Computed values

formula & space group & theory & remark & heat of formation [eV per atom] \\
\hline
GaCd$_2$AgO$_4$ & Aem2 & SCAN+rVV10 & doubtful: it includes the strain energy of another functional's geometry & -1.25 \\
FeZr$_2$Si$_2$ & C2/m & HSE06 & doubtful: it includes the strain energy of another functional's geometry & -0.67 \\
Mg2SiGeO6 & C2/m & RPA@r2SCAN & - & -2.58 \\
Ga$_4$As$_2$PBi & P$\bar{4}$2m & SG4 & - & -0.13 \\